Simulation summary

- Cu7Rh (space group Fm-3m, #225), +2% biaxial strain parallel to (001): GFN1-xTB (tight binding) volume 13.9 Å³ per atom
- Co3Ir2Si5 (space group C2/m), +1.6% uniaxial strain along [100]: PBEsol volume 11.9 Å³ per atom